Simulation summary

Within r²SCAN+rVV10, an Ir$_{\mathrm{Ti}}$ center in cubic strontium titanate (space group Pm-3m) (1/8 substitution) is found to have a ΔE$_{sub}$ of 8.22 eV. A Ta$_{\mathrm{Zr}}$ center (12-fold site) in Zr$_3$Cu$_4$Si$_4$ (space group C2/m) (1/9 substitution) was studied in r²SCAN, where its ΔE$_{sub}$ equals 1.52 eV. Within optB86b-vdW, a Sn$_{\mathrm{S}}$ center in cooperite (platinum(II) sulfide) (1/16 substitution) (remark: doubtful: it includes the strain energy of another functional's geometry) is found to have a ΔE$_{sub}$ of 2.92 eV. Within SevenNet-l3i5 (machine-learned potential), an Ag$_{\mathrm{Cd}}$ center (site 2 of 5) in ordered Cd$_{0.625}$Zn$_{0.375}$S (space group P3m1) (1/15 substitution) is found to have a ΔE$_{sub}$ of 1.50 eV.